Q: What does MPB, on r2SCAN+rVV10 with the gap of HSE06 give for Cd3Ge2Te3Se2 (R3m)?
A: The minimum pitch between two waveguides at 1550 nm is 817 nm.

Task: estimate the MPB, on r2SCAN with the gap of HSE06 result for OsBeGe (Fdd2).
Answer: minimum pitch between two waveguides at 1550 nm 718 nm

Q: What does MPB, on r2SCAN+rVV10 with the gap of HSE06 give for Hg3Mo8Se16 (P-3m1)?
A: The minimum pitch between two waveguides at 1550 nm is 868 nm.

Q: What does MPB, on r2SCAN+rVV10 with the gap of HSE06 give for Ga3Mo4Se10S (P3)?
A: The minimum pitch between two waveguides at 1550 nm is 996 nm.

Q: What does MPB, on r2SCAN with the gap of HSE06 give for zinc-blende indium(III) phosphide (F-43m)?
A: The minimum pitch between two waveguides at 1550 nm is 1208 nm.

Q: What does MPB, on r2SCAN+rVV10 with the gap of HSE06 give for CdGeTeSe (P3m1)?
A: The minimum pitch between two waveguides at 1550 nm is 936 nm.

Task: estimate the MPB, on r2SCAN with the gap of HSE06 result for LiTiPtGa (F-43m).
Answer: minimum pitch between two waveguides at 1550 nm 771 nm

Task: estimate the MPB, on r2SCAN+D4 with the gap of HSE06 result for 2H-molybdenum ditelluride (gap: HSE06, wavelength: 1550, height: 310).
Answer: minimum pitch between two waveguides at 1550 nm 745 nm

Task: estimate the MPB, on r2SCAN+rVV10 with the gap of HSE06 result for Zn4Sb2Te3 (P2_12_12).
Answer: minimum pitch between two waveguides at 1550 nm 1178 nm

Task: estimate the MPB, on r2SCAN with the gap of HSE06 result for NaAgAs2Se4 (Pc).
Answer: minimum pitch between two waveguides at 1550 nm 1198 nm

Task: estimate the MPB, on r2SCAN with the gap of HSE06 result for ordered AgZnGe0.5Si0.5Te3 (P2_1).
Answer: minimum pitch between two waveguides at 1550 nm 1195 nm

Task: estimate the MPB, on r2SCAN+rVV10 with the gap of HSE06 result for Zn2AsP (P212121).
Answer: minimum pitch between two waveguides at 1550 nm 865 nm